Computed values

When a Si atom (bonded to 3 C and N; one of 2 alike) of intact adsorbed SiMe3(NHSiMe3) on dried amorphous SiO2, with strained, exposed Si and 1.4 free OH per nm² (coverage 0.69 per nm²) is calculated with HSE06 ΔSCF on r²SCAN+rVV10 geometries (remark: its lab check passed, but had no case like this; one small patch, and a learned potential made the glass; the surface is metastable, as it has a lower form), the Si 2p3/2 BE (vs. E_vac of the adsorbate-free surface, one-point calibration to experiment) is 107.19 eV and the ΔEB(Si 2p3/2) relative to the substrate line is -1.66 eV.
When a surface Si atom (bonded to 4 Si; 1.9 Å below the surface's top heavy atom; one of 12 alike) of Si(110), with one H on each top Si atom is calculated with HSE06 ΔSCF on r²SCAN+rVV10 geometries, the Si 2p3/2 core ionization energy (vacuum-level reference, calibrated using one measured peak) is 103.99 eV and the ΔEB(Si 2p3/2) relative to the substrate line is 0.03 eV.
We ran PBEsol ΔSCF on r²SCAN+rVV10 geometries on a Si atom (in C3H9Si; bonded to 3 C, and to N of the surface) of the adsorbed product of the step SiMe3(NMe2) → SiMe3* + NMe2* on bare (0001)-oriented β-Si₃N₄ surface (coverage 0.67 per nm²) (remark: its lab check passed, but had no case like this; the surface is metastable, as it has a lower form; the product may have lower forms) and found that its Si 2p3/2 BE (vs. E_vac of the adsorbate-free surface, one-point calibration to experiment) is 106.62 eV and its ΔEB(Si 2p3/2) relative to the substrate line is -0.10 eV.